Computed values

r²SCAN gives Zr2GaSe3S (C2/m) (remark: doubtful: it includes the strain energy of another functional's geometry) a ΔH_mix relative to Zr2GaSe4 (P2/m) and Zr2GaS4 (P2/m) of 3.583 meV per atom.